interstitial H near the interface of amorphous Al2O3 on bixbyite In2O3(001), 1.2 Å into the amorphous Al2O3 from interface 1, bonded to 1 O at charge +1, bonded to 2 In at charge -1; HSE06 (remark: one site in one model; this method missed its lab check); isotropic H-1 hyperfine coupling of the atom with the most spin (charge state 0): 1035.3 MHz